Computed values

CsSn4Bi3 (#123) by HSE03 → V/N 38 A^3/atom
ordered In0.25Ga0.5Al0.25As (#156) by GFN1-xTB (tight binding) → V/N 24 A^3/atom
In2STe2 (#9) by PET-OMat-S (machine-learned potential) → V/N 36 A^3/atom
La2Ir2Ni (#71) by DFT-r2SCAN → V/N 21 A^3/atom